With r2SCAN+rVV10, we obtain for Cs2KAuO2 [P42/mnm] a shortest Au–O distance of 2.00 Å, a shortest K–O distance of 2.50 Å and a shortest Cs–O distance of 2.98 Å. Calculations on Ag5Se2S [No. 44] with r2SCAN yield a (ρλ)_max (worst transport axis) of 29.6 ×10⁻¹⁶ Ω m². With r2SCAN, we obtain for LaNi4Pd [No. 65] a bare Drude plasma energy of 3.95 eV, a smallest principal Drude plasma energy ħω_p of 3.38 eV, a lowest plasmon energy of 8.48 eV, a LSPR quality factor −ε′/ε″ (λ = 633 nm) of 0.18, a solar absorptance at zero transmittance of 39 % and a visible transmittance T_vis at a film thickness of 10 nm of 21 %. With r2SCAN, we obtain for VMo2 [No. 139] an imaginary part of the interband dielectric function at 3 eV of 21 and an imaginary part of the interband dielectric function at 5 eV of 19.